Computed values

Within r2SCAN+rVV10, In<sub>0.5</sub>Ga<sub>0.5</sub>As (110) surface, bare before adsorption, with 11.0 × 10¹⁴ Cl atoms/cm² adsorbed (1.46 nm² supercell) (remark: a rebuilt layer, which a real surface needn't reach; from a provisional projection; the alloy is an ordered stand-in) is found to have a mean ICOHP of the intact back bonds to As before the modification (lifted surface Ga bonded to 2 Cl of the added atoms) of -5.45 eV and a mean ICOHP of the intact back bonds to As after the modification (lifted surface Ga bonded to 2 Cl of the added atoms) of -4.70 eV.